Calculated properties

Formula, Case, Functional, Remark, "Infrared intensity (per cell, field normal to the surface) [km/mol]"
(101) surface of α-cristobalite SiO2 with 4.9 Q³ silanols/nm², "band of the torsion of OH bonded to Si (one mode per cell) at the reacting site after the step O-H* + HfBr4 → O-HfBr3* + HBr, simulation cell of 1.6 nm²", GGA-PBEsol, not checked against measurements; the product may have lower forms, 1.8
otherwise H-covered Si(001)-2×1, "band of the Ge-H stretch of GeH bonded to three Si (one mode per cell) at the reacting site after the step Cl* + H* → HCl(g) (with one atom from each of two neighbouring top atoms that aren't dimerised (SiH-Cl and GeH-H); each site atom also has an outer H), 2.4 nm² cell", GGA-PBEsol, not checked against measurements; the product may have lower forms, 20